DFT results

Compound  Symmetry  Functional  Result
Hf2Ti3N4 (hafnium titanium nitride)  P-3m1  r2SCAN  Fermi-level DOS including spin-orbit effects 0.38 per eV per atom; E_coh (SOC) 6.75 eV per atom
NbZrSrBaO6  F-43m  r2SCAN  imaginary part of the interband dielectric function at 0.5 eV 0.45; imaginary part of the interband dielectric function at 0.75 eV 0.12; imaginary part of the interband dielectric function at 1 eV 0.04; imaginary part of the interband dielectric function at 1.25 eV 0.02; imaginary part of the interband dielectric function at 1.5 eV 0.01; imaginary part of the interband dielectric function at 2 eV 0.00